{"formula": "a-HfO2/Ni3Mn interface", "xc": "r2SCAN with HSE06 band edges", "remark": "a learned potential made the glass; doubtful", "hole barrier height [eV]": 3.581}
{"formula": "Bi(0001)/ZrO2-terminated BaZrO3(001) (cubic perovskite structure) interface", "xc": "r2SCAN+rVV10 with HSE06 band edges", "electron barrier height [eV]": 2.65}
{"formula": "Pnma PdSi(011) on P-3m1 Ti2O(01-11)", "xc": "r2SCAN+rVV10", "ideal work of separation (W_sep) [J/m^2]": 3.02, "minimum distance across the interface d_min [Å]": 2.45, "ΔΦ (film relative to the substrate) [eV]": 1.25}
{"formula": "rock-salt MgO(100) covered by orthorhombic LaYO3(100)", "xc": "r2SCAN+rVV10", "ideal work of separation (W_sep) [J/m^2]": 0.89, "minimum distance across the interface d_min [Å]": 2.03, "interface dipole Δ [eV]": 0.11}
{"formula": "a-ZrO2/NbZr interface", "xc": "r²SCAN", "remark": "a learned potential made the glass; this method failed a lab check: effective work function on HfO₂", "effective gate work function φ_m,eff [eV]": 3.766}
{"formula": "a-Mg0.9Ge0.1O1.1–4H-SiC interface", "xc": "r²SCAN", "remark": "a learned potential made the glass", "density of the dielectric [g/cc]": 3.150, "electronic dielectric constant of the gate insulator": 2.889}
{"formula": "rhombohedral InSe(0001) with a rhombohedral KPrO2(0001) overlayer", "xc": "r2SCAN+rVV10 with HSE06 band edges", "remark": "4f levels left out", "barrier height for holes going from the film to the substrate [eV]": 0.82, "barrier height for electrons going from the substrate to the film [eV]": 4.72}
{"formula": "InSe(0001) [P-6m2] covered by monoclinic Pt6Si5(001)", "xc": "r2SCAN+rVV10", "remark": "this method failed a lab check: work of separation", "ideal work of separation (W_sep) [J/m^2]": 0.59}
{"formula": "a-SiO2–3C-SiC interface", "xc": "r²SCAN", "remark": "a learned potential made the glass; this method failed its lab check", "density of the dielectric [g/cc]": 2.308, "electronic dielectric constant of the gate insulator": 2.179}
{"formula": "a-ZrO2/W3Pt interface", "xc": "r²SCAN", "remark": "a learned potential made the glass; this method failed a lab check: effective work function on HfO₂", "effective gate work function φ_m,eff [eV]": 4.189}
{"formula": "trigonal Te(10-10) covered by hexagonal Pd2Si(11-21)", "xc": "r2SCAN+rVV10", "minimum distance across the interface d_min [Å]": 2.63, "interface dipole Δ [eV]": 0.57}
{"formula": "Pnma PbBr2(001) on P63/mmc WS2(0001)", "xc": "r2SCAN+rVV10", "ideal work of separation (W_sep) [J/m^2]": 0.25, "minimum distance across the interface d_min [Å]": 3.32, "interface dipole Δ [eV]": -0.02}
{"formula": "bcc Mo(100) covered by orthorhombic Si2N2O(110)", "xc": "r2SCAN+rVV10", "remark": "an idealized interface; this method failed its lab check", "inverse interface capacitance with both electronic and lattice screening [m²/F]": -1.7, "added EOT (electronic + ionic response) [Å]": -0.6}
{"formula": "orthorhombic SrZrO3(010) covered by orthorhombic PtGeSe(010)", "xc": "r2SCAN+rVV10", "ideal work of separation (W_sep) [J/m^2]": 0.59, "minimum distance across the interface d_min [Å]": 2.98, "interface dipole Δ [eV]": -0.24}
{"formula": "wurtz-kesterite Ag2ZnSiS4(010) covered by body-centered tetragonal In(001)", "xc": "r2SCAN+rVV10", "minimum distance across the interface d_min [Å]": 2.70, "interface dipole Δ [eV]": -0.81}
{"formula": "tetragonal CuAlSe2(110) covered by cubic AuZn(110)", "xc": "r2SCAN+rVV10", "remark": "this method failed a lab check: work of separation", "ideal work of separation (W_sep) [J/m^2]": 1.01}
{"formula": "film of L12 NbIr3(110) on cubic LaAlO3(110)", "xc": "r2SCAN+rVV10 with HSE06 band edges", "remark": "this method failed a lab check: a barrier's change between two metals on one substrate", "electron barrier height [eV]": 1.20, "hole barrier height [eV]": 3.67}
{"formula": "F-43m SiC(110) on P3121 Te(10-10)", "xc": "r2SCAN+rVV10", "ideal work of separation (W_sep) [J/m^2]": 1.63, "minimum distance across the interface d_min [Å]": 2.24, "interface dipole Δ [eV]": 0.31}
{"formula": "orthorhombic InS(010) covered by hexagonal Ru(0001)", "xc": "r2SCAN+rVV10", "remark": "this method failed a lab check: work of separation", "ideal work of separation (W_sep) [J/m^2]": 2.71}
{"formula": "a-Ta0.8Hf0.2O2.06N0.23–4H-SiC interface", "xc": "r2SCAN with hybrid band edges", "remark": "a learned potential made the glass", "hole injection barrier [eV]": 1.596}
{"formula": "Co(0001) on SiC(110) (zinc blende structure)", "xc": "r2SCAN+rVV10", "equilibrium interfacial distance d_0 [Å]": 1.81}
{"formula": "orthorhombic Sb2Se3(100) covered by fcc Ag(110)", "xc": "r2SCAN+rVV10", "minimum distance across the interface d_min [Å]": 2.64, "interface dipole Δ [eV]": -0.16}
{"formula": "Nb/diamond(111) Schottky contact", "xc": "r2SCAN with HSE06 band edges", "remark": "this method failed its lab check", "electron barrier height [eV]": 4.15, "hole barrier height [eV]": 1.14}
{"formula": "monoclinic AlNbO4(001) covered by tetragonal Nb4N5(100)", "xc": "r2SCAN+rVV10", "minimum distance across the interface d_min [Å]": 1.95, "interface dipole Δ [eV]": -0.41}